Crystal  Symmetry  Theory  Result
ScPtGa5  #123  DFT (r2SCAN)  electrons per atom (filled shells, Sc 3d) 2.1; band centre from the Fermi level (filled shells, Sc 3d) -2.62 eV; electrons per atom (filled shells, Pt 5d) 8.9; band centre from the Fermi level (filled shells, Pt 5d) -4.79 eV; electrons per atom (filled shells, Ga 4s) 1.1; band centre from the Fermi level (filled shells, Ga 4s) -6.95 eV
RbMnW2O8  #12  r²SCAN+U  electrons per atom (filled shells, O 2p) 4.9; band centre from the valence band top (filled shells, O 2p) -2.68 eV
SrCa2MgF8  P2/m  DFT (r2SCAN)  electrons per atom (filled shells, F 2p) 5.8; band centre from the valence band top (filled shells, F 2p) -1.35 eV
Nb3ZnN  #63  DFT (r2SCAN)  electrons per atom (filled shells, Nb 4d) 4.2; band centre from the Fermi level (filled shells, Nb 4d) -2.46 eV; electrons per atom (filled shells, Zn 3d) 9.9; band centre from the Fermi level (filled shells, Zn 3d) -7.39 eV; electrons per atom (filled shells, N 2p) 4.0; band centre from the Fermi level (filled shells, N 2p) -6.03 eV
C11H12N2O4S  #2  r²SCAN+rVV10  electrons per atom (filled shells, C 2p) 2.8; band centre from the valence band top (filled shells, C 2p) -5.15 eV; electrons per atom (filled shells, H 1s) 0.7; band centre from the valence band top (filled shells, H 1s) -5.47 eV; electrons per atom (filled shells, O 2p) 4.6; band centre from the valence band top (filled shells, O 2p) -4.06 eV
InCrVF6  P312  r²SCAN+U  electrons per atom (filled shells, In 5s) 1.9; band centre from the valence band top (filled shells, In 5s) -2.67 eV; electrons per atom (filled shells, In 5p) 0.3; band centre from the valence band top (filled shells, In 5p) -6.45 eV; electrons per atom (filled shells, Cr 3d) 3.9; band centre from the valence band top (filled shells, Cr 3d) -4.56 eV
RuAsSe  #14  DFT (r2SCAN)  electrons per atom (filled shells, Ru 4d) 7.3; band centre from the valence band top (filled shells, Ru 4d) -2.42 eV; electrons per atom (filled shells, As 4s) 1.7; band centre from the valence band top (filled shells, As 4s) -10.80 eV; electrons per atom (filled shells, As 4p) 3.3; band centre from the valence band top (filled shells, As 4p) -3.29 eV
PtCrTiO6  P42nm  DFT (r2SCAN)  electrons per atom (filled shells, O 2p) 4.9; band centre from the Fermi level (filled shells, O 2p) -4.11 eV
Cs3UF8  P63mc  r²SCAN+U  electrons per atom (filled shells, Cs 5p) 5.9; band centre from the valence band top (filled shells, Cs 5p) -5.88 eV; electrons per atom (filled shells, U 6d) 1.3; band centre from the valence band top (filled shells, U 6d) -4.59 eV; electrons per atom (filled shells, U 5f) 2.3; band centre from the valence band top (filled shells, U 5f) -2.29 eV
Y6AuTe2  Pnma  r²SCAN+rVV10  electrons per atom (filled shells, Te 5p) 4.5; band centre from the Fermi level (filled shells, Te 5p) -4.27 eV
BaSrCu2O4  P4/mmm  r²SCAN+U  electrons per atom (filled shells, Ba 5p) 5.9; band centre from the valence band top (filled shells, Ba 5p) -10.97 eV; electrons per atom (filled shells, Cu 3d) 9.3; band centre from the valence band top (filled shells, Cu 3d) -4.08 eV; electrons per atom (filled shells, O 2p) 5.3; band centre from the valence band top (filled shells, O 2p) -2.13 eV
Hf2InAl  #123  DFT (r2SCAN)  electrons per atom (filled shells, Hf 5d) 3.1; band centre from the Fermi level (filled shells, Hf 5d) -1.87 eV; electrons per atom (filled shells, In 5s) 1.0; band centre from the Fermi level (filled shells, In 5s) -6.57 eV; electrons per atom (filled shells, In 5p) 2.3; band centre from the Fermi level (filled shells, In 5p) -3.18 eV
C11H10ClNO3  P21  r²SCAN+rVV10  electrons per atom (filled shells, C 2p) 2.7; band centre from the valence band top (filled shells, C 2p) -4.98 eV; electrons per atom (filled shells, H 1s) 0.6; band centre from the valence band top (filled shells, H 1s) -5.85 eV; electrons per atom (filled shells, O 2p) 4.7; band centre from the valence band top (filled shells, O 2p) -3.84 eV
MgMn2AlGe2  #99  DFT (r2SCAN)  electrons per atom (filled shells, Mn 3d) 5.7; band centre from the Fermi level (filled shells, Mn 3d) -3.12 eV; electrons per atom (filled shells, Al 3p) 2.0; band centre from the Fermi level (filled shells, Al 3p) -4.81 eV; electrons per atom (filled shells, Ge 4s) 1.5; band centre from the Fermi level (filled shells, Ge 4s) -9.21 eV
Th2Ta6O19  #193  DFT (r2SCAN)  electrons per atom (filled shells, O 2p) 4.8; band centre from the valence band top (filled shells, O 2p) -2.23 eV
Mg3In13  Amm2  DFT (r2SCAN)  electrons per atom (filled shells, In 5s) 1.3; band centre from the Fermi level (filled shells, In 5s) -4.72 eV; electrons per atom (filled shells, In 5p) 2.0; band centre from the Fermi level (filled shells, In 5p) -3.47 eV
Sr4Zr4O11  #6  DFT (r2SCAN)  electrons per atom (filled shells, Zr 4d) 1.9; band centre from the valence band top (filled shells, Zr 4d) -6.46 eV; electrons per atom (filled shells, O 2p) 5.1; band centre from the valence band top (filled shells, O 2p) -5.67 eV
YHCl2  #194  r²SCAN+rVV10  electrons per atom (filled shells, Y 4d) 1.8; electrons per atom (filled shells, H 1s) 1.2; band centre from the valence band top (filled shells, H 1s) -1.89 eV; electrons per atom (filled shells, Cl 3p) 5.4; band centre from the valence band top (filled shells, Cl 3p) -2.30 eV
ScRuSb2  #129  DFT (r2SCAN)  electrons per atom (filled shells, Sc 3d) 1.8; band centre from the Fermi level (filled shells, Sc 3d) -2.27 eV; electrons per atom (filled shells, Ru 4d) 7.6; band centre from the Fermi level (filled shells, Ru 4d) -2.40 eV; electrons per atom (filled shells, Sb 5s) 1.6; band centre from the Fermi level (filled shells, Sb 5s) -9.69 eV
Cs4CdBi2  #166  r²SCAN+rVV10  electrons per atom (filled shells, Bi 6p) 4.6; band centre from the valence band top (filled shells, Bi 6p) -0.66 eV
LaMgGa4  #191  DFT (r2SCAN)  electrons per atom (filled shells, La 5d) 2.3; band centre from the Fermi level (filled shells, La 5d) -2.16 eV; electrons per atom (filled shells, La 4f) 0.1; band centre from the Fermi level (filled shells, La 4f) -1.51 eV; electrons per atom (filled shells, Ga 4s) 1.1; band centre from the Fermi level (filled shells, Ga 4s) -6.45 eV
ZrTi2Sb3  #26  DFT (r2SCAN)  electrons per atom (filled shells, Zr 4d) 3.1; band centre from the Fermi level (filled shells, Zr 4d) -2.26 eV; electrons per atom (filled shells, Ti 3d) 2.9; band centre from the Fermi level (filled shells, Ti 3d) -1.62 eV; electrons per atom (filled shells, Sb 5s) 1.6; band centre from the Fermi level (filled shells, Sb 5s) -9.63 eV
Ca3PdAs2  #62  DFT (r2SCAN)  electrons per atom (filled shells, Pd 4d) 9.6; band centre from the valence band top (filled shells, Pd 4d) -3.09 eV; electrons per atom (filled shells, As 4s) 1.8; band centre from the valence band top (filled shells, As 4s) -10.62 eV; electrons per atom (filled shells, As 4p) 4.7; band centre from the valence band top (filled shells, As 4p) -2.43 eV
V4CuGaC2  #187  DFT (r2SCAN)  electrons per atom (filled shells, V 3d) 3.9; band centre from the Fermi level (filled shells, V 3d) -2.61 eV; electrons per atom (filled shells, Cu 3d) 9.7; band centre from the Fermi level (filled shells, Cu 3d) -3.07 eV; electrons per atom (filled shells, Ga 4s) 1.1; band centre from the Fermi level (filled shells, Ga 4s) -6.64 eV